Simulation summary

formula  symmetry  functional  result
KLiTiS3  C2/c  r2SCAN  mean atomic volume 22.1 Å³/atom
cubic V4Al41  F-43m, #216  r2SCAN  λ_dip (reflectance) 540 nm; reflectance at the dip minimum 69 %